First-principles data

Pd on Ti's site in rutile TiO2 (P42/mnm) (charge -2, spin 1, about D2h symmetry, nucleus: Ti with 6 O at 1.86 to 2.00 Å, 3.57 Å from the atom with the most spin, mean of 4 alike) was studied in HSE06 (remark: hardly checked against measurements for such a metal; the orbital term is left out, and may be large), where its A_dip(⁴⁷Ti) (A∥ = A_iso + 2A_dip) equals 0.28 MHz.
Ti on Al's site next to Zr on Al's site in wurtzite AlN (P63mc) (charge 0, spin 1, about Cs symmetry, nucleus: Ti with 4 N at 1.99 to 2.10 Å, part of the defect and with the most spin) was studied in r2SCAN on HSE06 geometries (remark: transition-metal guests' couplings missed their lab check; the ground state is unsure; the orbital term is left out, and may be large; in a test radical the isotropic part was over 25% off the all-electron value), where its A_dip(⁴⁷Ti) (A∥ = A_iso + 2A_dip) equals -3.81 MHz.
Within HSE06, Ti on Hf's site next to Zr on Hf's site in HfO2 (Pca21) (charge -2, spin 1, about C1 symmetry, nucleus: Ti with 7 O at 2.15 to 2.40 Å, part of the defect and with the most spin) (remark: transition-metal guests' couplings missed their lab check; the electron may be partly the host's own; the orbital term is left out, and may be large) is found to have an A_dip(⁴⁷Ti) (A∥ = A_iso + 2A_dip) of -1.86 MHz.
Within DD-PBE0 on HSE06 geometries, Ti replacing Ga in GaAs (charge 0, spin 1/2, about D2d symmetry, nucleus: Ti with 4 As at 2.51 to 2.52 Å, part of the defect and with the most spin) (remark: transition-metal guests' couplings missed their lab check; the orbital term is left out, and may be large) is found to have an A_dip(⁴⁷Ti) (A∥ = A_iso + 2A_dip) of 12.8 MHz.
Within DD-PBE0 on HSE06 geometries, Cl on C's site next to Ti on Si's site in 4H-SiC (P63mc) (4H polytype, charge +2, spin 1/2, on the quasi-cubic site of C and the quasi-cubic site of Si, about Cs symmetry, nucleus: Ti with 4 C at 1.96 to 2.34 Å, 1 Cl at 2.42 Å and 1 Si at 2.62 Å, part of the defect and with the most spin) (remark: transition-metal guests' couplings missed their lab check; the orbital term is left out, and may be large) is found to have an A_dip(⁴⁷Ti) (A∥ = A_iso + 2A_dip) of 11.2 MHz.
B on Mg's site next to Ti on Mg's site in MgO (Fm-3m) (charge +1, spin 1, about C1 symmetry, nucleus: Ti with 6 O at 2.08 to 2.25 Å, part of the defect and with the most spin) was studied in HSE06 (remark: transition-metal guests' couplings missed their lab check; the orbital term is left out, and may be large), where its A_dip(⁴⁷Ti) (A∥ = A_iso + 2A_dip) equals -7.51 MHz.
Ti on Zr's site next to interstitial F in monoclinic ZrO2 (P21/c) (charge -2, spin 1/2, about C1 symmetry, nucleus: Ti with 7 O at 1.97 to 2.44 Å, part of the defect and with the most spin) was studied in HSE06 (remark: transition-metal guests' couplings missed their lab check; the orbital term is left out, and may be large), where its A_dip(⁴⁷Ti) (A∥ = A_iso + 2A_dip) equals 16.0 MHz.